Simulation summary

Within DFT (r2SCAN), Sc5Ir6In [Immm, #71] is found to have an unscreened Drude plasma energy of 2.12 eV, a minimum principal-axis bare plasma energy ħω_p,min of 2.03 eV, an energy of the lowest plasmon mode of 13.26 eV, a quasi-static Q_LSPR (−ε1/ε2) at 633 nm of 0.43, a fraction of incident sunlight absorbed by an opaque specimen of 40 % and a visible light transmission (VLT) through a 10 nm film of 37 %. Ca2CuIn3 [Cm, #8] was studied in DFT (r2SCAN), where its 11 component of the elastic stiffness tensor in Voigt notation equals 81.8 GPa, its 12 component of the elastic stiffness tensor in Voigt notation equals 30.2 GPa, its 13 component of the elastic stiffness tensor in Voigt notation equals 29.0 GPa, its 22 component of the elastic stiffness tensor in Voigt notation equals 100 GPa, its 23 component of the elastic stiffness tensor in Voigt notation equals 39.0 GPa and its 33 component of the elastic stiffness tensor in Voigt notation equals 76.2 GPa.